{"compound": "R-3 Te4O9(0001) on F-43m InSb(111)A", "method": "r2SCAN+rVV10", "dipole-induced potential shift at the interface [eV]": -0.39}
{"compound": "ZnPt3O6", "space_group": "Cmmm", "system": "Cl on the O site, 4j, frac. coords. 0 0.15 0.5", "method": "HSE", "remark": "further charges may be stable", "(+/-) transition level above the valence band [eV]": 1.01, "(+/-) transition level below the conduction band [eV]": 0.21}
{"compound": "Mg4RhPt2Au", "space_group": "R-3m", "method": "r²SCAN", "magnitude of CQ(Au) [MHz]": 30.1, "highest zero-field quadrupole resonance frequency of the Au nuclei [MHz]": 15.1}
{"compound": "Sr2Ag2ZrS5", "space_group": "C2/m", "method": "r2SCAN+SOC", "remark": "The undoped crystal's own electrons and holes change the coefficient by 10 μV/K or more up to 10¹⁸ per cm³ at 600 K and up to 10¹⁹ at 900 K, and the second set's often at heavier doping and lower temperature too. Those values, of which some even have their sign reversed, hang on the gap, and on giving electrons and holes the same relaxation time. r2SCAN usually makes a gap too narrow. HSE06 gives these bands a gap of 1.16 eV", "intrinsic Seebeck coefficient at 600 K with DOS scattering [uV/K]": -18}
{"compound": "ScNi2RhB", "space_group": "P4/mmm", "method": "r²SCAN", "Ranganathan–Ostoja-Starzewski anisotropy index": 5.4}
{"compound": "Co3Pd3Pt2", "space_group": "Cmmm", "method": "r²SCAN", "EFG tensor eigenvalue Vzz for Pt [×10²¹ V/m²]": -4.51, "Pt-site field-gradient asymmetry parameter": 0.79}
{"compound": "PaPt2Al", "space_group": "P63/mmc", "method": "r²SCAN", "lowest bulk plasmon energy [eV]": 15.22, "width of the photon-energy range with hyperbolic dispersion [eV]": 0.00}
{"compound": "Mg2PtSi", "space_group": "P63/mmc", "system": "mobile holes (h⁺)", "method": "r2SCAN+SOC", "remark": "The undoped crystal's own electrons and holes change the coefficient by 10 μV/K or more up to 10²¹ per cm³ at 300 K, up to 10²¹ at 600 K and up to 10²¹ at 900 K, and the second set's often at heavier doping and lower temperature too. Those values hang on the overlap, and on giving electrons and holes the same relaxation time", "absolute Seebeck coefficient S(T = 900 K) at doping level N = 1e+21 cm⁻³ [uV/K]": 4}